With r²SCAN, we obtain for an O atom (bonded to 1 In and 3 Zn; 3.48 Å from the defect) at an O vacancy (charge +2; the missing O was bonded to 2 In and 2 Zn; nearest metals In at 2.4 Å, In at 2.7 Å, Zn at 2.7 Å, Zn at 2.7 Å and Zn at 2.7 Å) in a-In-Zn-O (cation ratio In:Zn = 1:1) (remark: such values missed their lab check; a learned potential made the glass; the sign means little, as η is near 1) a nuclear quadrupole coupling constant C_Q of ¹⁷O of 3.35 MHz and a η$_Q$ of 0.92. Calculations on an O atom (bonded to 2 Ga and 1 Zn; 2.51 Å from the defect) at an O vacancy holding one H (charge +1; as H on metal; the missing O was bonded to 1 Ga and 2 Zn; nearest metals Zn at 1.6 Å, Zn at 1.9 Å, Ga at 2.8 Å, Ga at 3.2 Å and Ga at 3.4 Å) in a-Ga-Zn-O (cation ratio Ga:Zn = 1:1) with r²SCAN (remark: such values missed their lab check; a learned potential made the glass; includes a lasting rearrangement of the glass) yield a nuclear quadrupole coupling constant C_Q of ¹⁷O of 4.42 MHz and a η$_Q$ of 0.07. Calculations on an O atom (bonded to 3 In; to 4 In without the defect; 1.88 Å from the defect) at interstitial H (charge +1; as a hydroxyl; nearest metals In at 2.6 Å, In at 2.6 Å, In at 2.6 Å, In at 2.8 Å and In at 3.4 Å) in a-In-Zn-O (cation ratio In:Zn = 5:1) with r²SCAN (remark: such values missed their lab check; a learned potential made the glass) yield a nuclear quadrupole coupling constant C_Q of ¹⁷O of 3.43 MHz and a η$_Q$ of 0.81. Calculations on an O atom (bonded to 1 In and 3 Zn; 3.02 Å from the defect) at interstitial H (charge -1; as a hydroxyl; nearest metals Zn at 2.2 Å, In at 2.4 Å, In at 2.6 Å, Zn at 2.7 Å and Zn at 2.8 Å) in a-In–Ga–Zn–O with cation ratio In:Ga:Zn = 2:1:3 with LAK on r²SCAN geometries (remark: such values missed their lab check; a learned potential made the glass; it may ionize in a larger cell; metals trap two of the electrons, and in HSE06 such forms are almost never as stable as charge +1) yield a nuclear quadrupole coupling constant C_Q of ¹⁷O of 1.49 MHz. With r²SCAN, we obtain for an O atom (bonded to 1 In and 2 Ga; 3.01 Å from the defect) at an O vacancy holding one H (charge -1; as H on metal; the missing O was bonded to 2 In and 1 Zn; nearest metals In at 1.5 Å, In at 1.8 Å, Zn at 2.1 Å, Ga at 3.3 Å and Zn at 3.5 Å) in low-density amorphous InGaZnO$_4$ (5.24 g/cm³) (remark: such values missed their lab check; a learned potential made the glass; it may ionize in a larger cell; metals trap two of the electrons, and in HSE06 such forms are almost never as stable as charge +1) a nuclear quadrupole coupling constant C_Q of ¹⁷O of 4.68 MHz and a η$_Q$ of 0.81. With r²SCAN with semicore states, we obtain for an O atom (bonded to 3 Ga at 1.82 to 1.93 Å) (the higher in coupling of 2 such) in amorphous Ga2O3 (defect-free, quenched sample 8) (remark: such values missed their lab check; a learned potential made the glass) a nuclear quadrupole coupling constant C_Q of ¹⁷O of 5.93 MHz. With HSE06 on r²SCAN geometries, we obtain for an O atom (bonded to 1 In, 1 Ga and 1 Zn; 2.71 Å from the defect) at interstitial H (charge -1; as H on metal; nearest metals In at 1.9 Å, In at 2.0 Å, Ga at 2.7 Å, In at 3.1 Å and Zn at 3.2 Å) in amorphous In-Ga-Zn oxide (In:Ga:Zn = 2:3:1) (remark: such values missed their lab check; a learned potential made the glass; usually not the lowest form at this charge; includes a lasting rearrangement of the glass) a nuclear quadrupole coupling constant C_Q of ¹⁷O of 5.41 MHz. With LAK on r²SCAN geometries, we obtain for an O atom (bonded to 1 In and 2 Ga; 3.23 Å from the defect) at interstitial H (charge -1; as H on metal; nearest metals In at 1.8 Å, In at 2.1 Å, In at 3.1 Å, Ga at 3.3 Å and Ga at 3.3 Å) in a-In-Ga-O (cation ratio In:Ga = 1:1) (remark: such values missed their lab check; a learned potential made the glass; usually not the lowest form at this charge; includes a lasting rearrangement of the glass) a nuclear quadrupole coupling constant C_Q of ¹⁷O of 4.75 MHz. With HSE06 on r²SCAN geometries, we obtain for an O atom (bonded to 1 In and 2 Zn; 3.34 Å from the defect) at an O vacancy with one H 3.8 Å away (charge -1; as H on metal; the missing O was bonded to 1 Ga and 2 Zn; the metals nearest to the vacant site are In at 1.6 Å, In at 1.8 Å, Zn at 1.9 Å, Zn at 3.5 Å and In at 3.6 Å) in a-In–Ga–Zn–O with cation ratio In:Ga:Zn = 5:1:3 (remark: such values missed their lab check; a learned potential made the glass; it may ionize in a larger cell; metals trap two of the electrons, and in HSE06 such forms are almost never as stable as charge +1) a nuclear quadrupole coupling constant C_Q of ¹⁷O of 2.80 MHz. With HSE06 on r²SCAN geometries, we obtain for an O atom (bonded to 3 Ga; 3.23 Å from the defect) at interstitial H (charge +1; as a hydroxyl; nearest metals Ga at 2.6 Å, Ga at 2.6 Å, Ga at 2.7 Å, Ga at 3.1 Å and In at 3.3 Å) in amorphous In-Ga oxide (In:Ga = 1:2) (remark: such values missed their lab check; a learned potential made the glass; includes a lasting rearrangement of the glass) a nuclear quadrupole coupling constant C_Q of ¹⁷O of 5.40 MHz. Calculations on an O atom (bonded to 1 In and 3 Zn at 1.99 to 2.11 Å) in a-In-Zn-O (cation ratio In:Zn = 1:2) (defect-free, quenched sample 4) with r²SCAN with semicore states (remark: such values missed their lab check; a learned potential made the glass; the sign means little, as η is near 1) yield a nuclear quadrupole coupling constant C_Q of ¹⁷O of 2.64 MHz. With LAK on r²SCAN geometries, we obtain for an O atom (neighbours Zn at 1.80 Å (which has 3 O), Ga at 1.89 Å (4 O), Zn at 1.99 Å (5 O), Zn at 2.16 Å (4 O); 3.59 Å from the defect) at an O vacancy (charge +2; the missing O was bonded to 1 Ga and 3 Zn; nearest metals Zn at 2.5 Å, Zn at 2.7 Å, Zn at 2.8 Å, Zn at 2.9 Å and Ga at 3.0 Å) in a-Ga-Zn-O (cation ratio Ga:Zn = 1:2) (remark: such values missed their lab check; a learned potential made the glass; includes a lasting rearrangement of the glass) a nuclear quadrupole coupling constant C_Q of ¹⁷O of 2.84 MHz and a η$_Q$ of 0.69. With LAK on r²SCAN geometries, we obtain for an O atom (bonded to 2 In and 1 Ga at 1.81 to 2.12 Å) in a-In–Ga–Zn–O with cation ratio In:Ga:Zn = 1:2:1 (defect-free, quenched sample 7) (remark: such values missed their lab check; a learned potential made the glass) a nuclear quadrupole coupling constant C_Q of ¹⁷O of 4.80 MHz. With HSE06 on r²SCAN geometries, we obtain for an O atom (bonded to 2 In and 1 Ga; 3.96 Å from the defect) at an O vacancy with one H 2.1 Å away (charge -1; as H on metal; the missing O was bonded to 1 In and 3 Zn; the metals nearest to the vacant site are Zn at 1.6 Å, Zn at 1.9 Å, In at 2.0 Å, Zn at 2.7 Å and Zn at 3.3 Å) in a-In–Ga–Zn–O with cation ratio In:Ga:Zn = 3:1:1 (remark: such values missed their lab check; a learned potential made the glass; it may ionize in a larger cell; metals trap two of the electrons, and in HSE06 such forms are almost never as stable as charge +1) a nuclear quadrupole coupling constant C_Q of ¹⁷O of 3.12 MHz. Calculations on an O atom (bonded to 1 Ga and 2 Zn; 3.42 Å from the defect) at an O vacancy (charge +2; the missing O was bonded to 2 Ga and 1 Zn; nearest metals Zn at 1.9 Å, Ga at 2.5 Å, Ga at 2.8 Å, Ga at 2.8 Å and Ga at 3.2 Å) in a-Ga-Zn-O (cation ratio Ga:Zn = 2:1) with LAK on r²SCAN geometries (remark: such values missed their lab check; a learned potential made the glass; the sign means little, as η is near 1) yield a nuclear quadrupole coupling constant C_Q of ¹⁷O of 4.57 MHz. Calculations on an O atom (bonded to 1 In, 1 Ga and 2 Zn; to 1 In, 1 Ga and 1 Zn without the defect; 2.58 Å from the defect) at an O vacancy holding two H (charge 0; as two H on metals; the missing O was bonded to 1 Ga and 2 Zn; nearest metals Ga at 1.9 Å, Zn at 1.9 Å, Zn at 2.1 Å, Zn at 3.1 Å and Ga at 3.3 Å) in a-In–Ga–Zn–O with cation ratio In:Ga:Zn = 1:1:2 with LAK on r²SCAN geometries (remark: such values missed their lab check; a learned potential made the glass) yield a nuclear quadrupole coupling constant C_Q of ¹⁷O of 3.76 MHz.